Calculations on the complex formed by antisite nitrogen on the oxygen sublattice and aluminum at the silicon position in sinoite (disilicon dinitride oxide) (global-minimum configuration found for each charge state) with r2SCAN meta-GGA (remark: the pair may not be bound; not checked against measurements) yield a relaxation volume in charge state -1 with the Fermi level at the valence band maximum of 12.1 Å^3 and a relaxation volume at charge -1, Fermi level at the bottom of the conduction band of 1.4 Å^3.
Calculations on the reaction AsH3(g) + Cl* → AsH2* + HCl(g) (exchange with a surface group; the molecule's H atom bonds to the surface group's Cl atom, and the rest of the molecule stays on the surface) at a surface Al atom on otherwise clean AlAs(110) (a neighbouring As bears H, 1.36 nm² cell) with r²SCAN+rVV10 (remark: its k-points omit Γ, so the gap may be too wide) yield a position of the slab's highest filled level on the vacuum scale prior to the reaction step of -5.97 eV, an E_LUMO of the slab vs. vacuum (before the step) of -4.06 eV, a highest occupied level of the slab relative to the vacuum level after the reaction and removal of any gaseous product of -5.71 eV and a lowest unoccupied energy level of the product slab with respect to vacuum, without any gaseous by-product of -4.02 eV.
Calculations on a Ga atom (with a share of the trapped electrons; neighbours O at 1.85, 1.90 and 1.94 Å; nearest metal Ga at 2.67 Å; 1.68 Å from the defect) at an O vacancy (charge 0; the missing O was bonded to 2 Ga and 1 Zn; nearest metals Ga at 1.5 Å, Ga at 1.7 Å, Zn at 2.1 Å, Ga at 3.2 Å and In at 3.5 Å) in a-InGaZnO (In:Ga:Zn = 10:1:1) with r²SCAN ΔSCF (remark: not checked against measurements; a learned potential made the glass; it may ionize in a larger cell) yield a gallium 2p core-level binding energy minus its mean value in the film without defects of -0.70 eV.
Calculations on gaseous PdCl2 (name: palladium dichloride) with G0W0@ωB97X-D3(BJ)//ωB97X-D3(BJ) (remark: not checked against measurements) yield a binding energy of occupied level 1, counted from the highest, with levels of like energy grouped of 10.5 eV, a binding energy of occupied level 2, counted from the highest, with levels of like energy grouped of 10.9 eV, a binding energy of occupied level 3, counted from the highest, with levels of like energy grouped of 11.1 eV, a binding energy of occupied level 4, counted from the highest, with levels of like energy grouped of 11.2 eV, a binding energy of occupied level 5, counted from the highest, with levels of like energy grouped of 11.3 eV and a binding energy of occupied level 6, counted from the highest, with levels of like energy grouped of 12.0 eV.
With r2SCAN meta-GGA, we obtain for cadmium at the silicon position in rhodium silicide (RhSi) (space group Pnma) (rich limits from the elemental reference phases or the onset of spontaneous vacancy formation, neglecting secondary compound phases) (remark: not checked against measurements) a heat of solution of bulk cadmium at the Rh-rich limit of 0.99 eV and a heat of solution of bulk cadmium at the Si-rich limit of 2.69 eV.
Calculations on a 4-atom Fe cluster on Mo(110) (lowest flat-lying form) with r²SCAN+rVV10 yield a shortest Fe-Fe bond length in the cluster of 2.50 Å, a shortest interatomic distance to Mo in the surface of 2.43 Å, a total Bader charge of the cluster of -0.20 e, a Σm_Hirshfeld over the cluster atoms (spin only) of 12.4 μ_B and a metal–support adhesion energy of the whole cluster, with the free cluster held in its adsorbed shape (positive if bound) of 11.84 eV.
With HSE06 on r²SCAN geometries, we obtain for an O atom (bonded to 2 In and 1 Ga; 3.87 Å from the defect) at an O vacancy holding one H (charge -1; as H on metal; the missing O was bonded to 4 In; nearest metals In at 2.2 Å, In at 2.3 Å, In at 2.5 Å, In at 2.6 Å and Ga at 3.5 Å) in amorphous In-Ga-Zn oxide (In:Ga:Zn = 3:1:1) (remark: such values missed their lab check; a learned potential made the glass; it may ionize in a larger cell; metals trap two of the electrons, and in HSE06 such forms are almost never as stable as charge +1) a ¹⁷O quadrupole coupling constant (C_Q) of -3.52 MHz.
With DD-RSH-CAM, we obtain for an interstitial fluorine atom in inverse spinel zinc orthostannate (space group P4_122) (remark: a lower state may be missing; this method missed its lab check) a lowest stable charge state of -1 e.
With HSE06 on r²SCAN geometries, we obtain for the recoil ejection of O from the surface of amorphous HfO2 (bare surface) (O atom 1.21 Å below the topmost atom, with 3 O-Hf bonds to the surface, recoil along the outward surface normal, 1.19 nm² cell, 0 K) (remark: not checked against measurements; a learned potential made the glass) a frozen-geometry removal energy E_rem of neutral O of 9.32 eV.
With r²SCAN+rVV10 with HSE06 band edges, we obtain for an interstitial oxygen atom in ordered AlSb0.75As0.25 (space group P-43m) (ordered phase of the alloy) (remark: not converged with the cell's size; a lower state may be missing; spin-orbit coupling matters here, and is left out; a charge may not be stable) an ε(0/-1) − E_v of 0.55 eV, an E_c − ε(0/-1) of 0.87 eV, an ε(-1/-2) − E_v of 0.62 eV and an E_c − ε(-1/-2) of 0.80 eV.
With r2SCAN meta-GGA, we obtain for an O atom (bonded to 1 In and 3 Zn; 3.34 Å from the defect) at an O vacancy holding one H (charge +1; as H on metal; the missing O was bonded to 2 In and 2 Zn; nearest metals Zn at 1.9 Å, Zn at 2.2 Å, In at 2.4 Å, In at 2.4 Å and Zn at 3.1 Å) in amorphous In-Zn oxide (In:Zn = 1:3) (remark: not checked against measurements; a learned potential made the glass; without the cell's charged background, about 0.2 eV higher per unit of positive charge; with the core hole its sign may differ) an initial-state O 1s core-level binding energy shift relative to the O average in the defect-free film of 0.06 eV and an O 1s binding energy shift in the initial-state approximation, relative to the same atom without the defect of 0.04 eV.
Calculations on chromium at the boron position in boron nitride (BN) (space group F-43m) (spin state with total moment 2 μB for defect charge +1 and 3 μB for defect charge 0) with DD-r²SCAN (remark: such barriers missed their lab check, and real ones can be far lower) yield a classical hole-capture energy barrier from the crossing of the configuration-coordinate curves, initial charge 0 of 2.44 eV and a Marcus activation energy for hole capture by the defect in charge state 0 of 2.00 eV.
Calculations on an N atom (bonded to N, and to N of the surface) of intact adsorbed N2O on bare AlN(10-10) (coverage 1.08 per nm²) with r²SCAN+rVV10 yield a d_N-N of 1.25 Å, a d(N–N) to the surface of 1.44 Å and a height relative to the topmost heavy atom of the surface before adsorption of 1.2 Å.
Calculations on an O atom (bonded to 3 Si at 1.82 to 1.90 Å; 2.6 Å from the defect's centre; 0.4 Å into the 4H-SiC from the interface at the C face (000-1) of 4H-SiC) at a Si vacancy (charge +2; 1.4 Å into the 4H-SiC from the interface at the C face (000-1) of 4H-SiC) in a stack of SiO2 on the polar faces of 4H-SiC with HSE06 ΔSCF (remark: atoms' shifts narrowly missed their lab check; one small model of the interface; atoms move off their sites) yield a XPS binding-energy shift of O 1s from the same atom's defect-free value of 2.44 eV.
With RPBE//r²SCAN+rVV10, we obtain for the etch step (*O)3Si(OCH3) + H2O(g) → (*O)3Si(OH) + CH3OH(g) (H2O replacing OCH3) on α-cristobalite SiO2(101) with 4.9 × 10¹⁴ OCH3 cm⁻² (1.63 nm² surface cell) (remark: not checked against measurements) an energy of adsorption before reaction (negative = favourable) of -0.03 eV, a reaction energy ΔE_r (free reactants → free products) of 0.04 eV, an overall reaction energy at the best site identified (reactants and products both separated) of -0.14 eV, an energy of the adsorbed products relative to the separated reactants of 0.10 eV and an energy required to desorb the volatile reaction product of -0.06 eV.
Calculations on the complex formed by an oxygen vacancy defect and strontium at the hafnium position in ordered Hf0.5Zr0.5O2 (space group Pc) (polar orthorhombic phase, Hf and Zr in alternate (001) planes, charge +1, spin 1/2, on the O site with 2 Hf and 1 Zr at a mean 2.11 Å, about C1 symmetry, nucleus: Hf with 7 O at 2.09 to 2.23 Å, 3.81 Å from the atom with the most spin) with DD-PBE0 on HSE06 geometries (remark: this charge is never the stable one) yield a net unpaired spin inside the atomic Voronoi polyhedron of 0.000 electrons.
With rev-vdW-DF2, we obtain for a single Ag-for-Ti substitution 1.1 Å under the mixed Si–Ti termination of Ti5Si3(0001) (remark: this method missed its lab check on pure metals) an Ag_Ti defect formation energy with chemical potentials from solid Ag and solid Ti of 2.10 eV and a ΔE_seg (this site minus the equivalent site at 3.8 Å depth) of -0.02 eV.
Calculations on the decomposition of surface-bound CH3CH2OH to surface-bound CH3CHOH and H on Ir(111) with 2.9 coadsorbed PF3 per nm² (surface cell area 1.03 nm²) with r²SCAN+rVV10//rev-vdW-DF2 (remark: the same calculation in rev-vdW-DF2 missed its lab check on clean surfaces' barriers) yield an intrinsic activation energy of the surface step, from the adsorbed reactant of 0.70 eV, a transition-state energy relative to the separately adsorbed products of 1.03 eV and a transition-state destabilization relative to the clean surface, both energies referenced to the gas (positive = less stable) of -0.03 eV.
Calculations on the complex formed by a nitrogen vacancy defect and beryllium at the gallium position in gallium(III) nitride (GaN) (spin state with total moment 0 μB for defect charge +2 and 1 μB for defect charge +1) with r2SCAN meta-GGA (remark: one charge is never the lowest (negative U)) yield a mass-weighted atomic displacement between the relaxed +2 and +1 charge states of 4.08 amu^½ Å and a maximum atomic displacement between charge states +2 and +1 of 0.28 Å.
With optB88-vdW//rev-vdW-DF2, we obtain for SiH4* → SiH3* + H* on Rh(111) precovered with 1.3 hfac nm⁻² (1.57 nm² cell, hfac: hexafluoroacetylacetonate) (remark: the same calculation in rev-vdW-DF2 missed its lab check on clean surfaces' barriers; no saddle, as the path falls straight to the products; further bonds break past the saddle) a height of the proposed path's energy maximum above the individually adsorbed products of 2.44 eV and a top of the proposed energy profile, with the gas-phase reactant as the zero of energy of -0.21 eV.
With HISS + transition-state theory with r²SCAN prefactors, we obtain for H_i defect in amorphous In-Ga-Mg oxide, cation ratio In:Ga:Mg = 1:1:1 (sample #5, 154 atoms) (remark: a learned potential made the glass; the activation energy is too high, to judge by measurements on In-Ga-Zn oxides) an Arrhenius E_a of defect diffusivity D, charge +1, 100–400 °C of 2.05 eV and a log₁₀(D₀ / cm² s⁻¹) for charge state +1, 100–400 °C of 0.1.
Calculations on cobalt at the antimony position in rhombohedral antimony(III) telluride with HSE06 hybrid DFT (remark: an unsure finite-size correction; spin-orbit coupling matters here, and is left out; less sure for a partly filled d or f shell; a charge may not be stable; this method missed its lab check) yield an ε(-1/-2) − E_v of 0.40 eV and an E_c − ε(-1/-2) of 0.07 eV.
Calculations on the complex formed by an interstitial hydrogen atom and an interstitial hydrogen atom in zinc(II) selenide (ZnSe) (charge 0, D2d symmetry, local vibrational mode: the 2nd highest of 3, mainly a rattling of the whole H2 molecule, 2-fold degenerate) with r2SCAN meta-GGA yield an isotope shift of the harmonic frequency on replacing both H atoms of the defect with D of -192.7 cm^-1 and a ratio of harmonic wavenumbers before and after replacing both H atoms in the defect with deuterium of 1.406.
Calculations on polar orthorhombic (Pca21) HfO2 with Y on 6.25% of the cation sites and compensating vacancies on 1.56% of the O sites ((111) film at +3% biaxial strain, one quasi-random Hf30Y2O63 cell, lowest unconstrained path found for polarization reversal in 32 formula units) with DFT (PBEsol) (remark: not checked against measurements) yield a ferroelectric switching barrier of 18.5 meV per formula unit.